{"formula": "Al1 B1 N2", "sg": "R3m", "case": "(11-20) surface, 8.5 Å film", "xc": "rev-vdW-DF2", "remark": "doubtful: it includes the strain energy of another functional's geometry", "surface energy [J/m²]": 1.52}
{"formula": "aluminum oxide (Al2O3)", "sg": "R3m", "case": "(11-20) surface, 4.5 Å film", "xc": "DFT (PBEsol)", "surface energy [J/m²]": 1.63, "experiment": "Al2O3 (phase not stated): mean surface energy 0.905 J/m² (face)"}
{"formula": "ordered PbS0.8Se0.2", "sg": "R-3m", "case": "(11-20) surface, 8.4 Å film", "xc": "DFT (PBEsol)", "surface energy [J/m²]": 0.37}
{"formula": "monoclinic zirconium dioxide", "case": "(100) surface, 5.1 Å film", "xc": "DFT (r2SCAN)", "surface energy [J/m²]": 1.59, "experiment": "ZrO2 (monoclinic, P21/c): mean surface energy 3.4 J/m² (surface enthalpy, anhydrous surface, averaged over facets, calorimetry on nanoparticles)"}
{"formula": "ordered W0.5Mo0.5", "sg": "Pmmm", "case": "(001) surface, 15.6 Å film", "xc": "PET-MAD-S 1.6 (machine-learned potential)", "surface energy [J/m²]": 3.27}
{"formula": "Te11Se", "sg": "C2", "case": "(001) surface, 5.9 Å film", "xc": "DFT (PBEsol)", "surface energy [J/m²]": 0.29}
{"formula": "As1 Te1 Ti1", "sg": "Immm", "case": "(100) surface, 7.1 Å film", "xc": "PET-OMAD-S (machine-learned potential)", "surface energy [J/m²]": 1.14}
{"formula": "Br1 Cl1 Cu1 Li1", "sg": "P3m1", "case": "(11-20) surface, 15.5 Å film", "xc": "rVV10", "remark": "doubtful: it includes the strain energy of another functional's geometry", "surface energy [J/m²]": 0.22}
{"formula": "Co1 Rh1", "sg": "Pmmn", "case": "(100) surface, 5.2 Å film", "xc": "DFT (LDA)", "surface energy [J/m²]": 3.05}
{"formula": "In1 Mg5", "sg": "P-62m", "case": "(10-10) surface, 14.4 Å film", "xc": "DFT (PBE)", "surface energy [J/m²]": 0.71}
{"formula": "indium (In)", "sg": "Im-3m", "case": "(111) surface, 7.7 Å film", "xc": "DFT (PBE)", "surface energy [J/m²]": 0.31, "experiment": "In (I4/mmm): mean surface energy 0.63 J/m² (generally measured just below the melting point)"}
{"formula": "Ag1 Al3 Cu1", "sg": "P3m1", "case": "(11-20) surface, 6.3 Å film", "xc": "PET-OMat-S (machine-learned potential)", "surface energy [J/m²]": 0.83}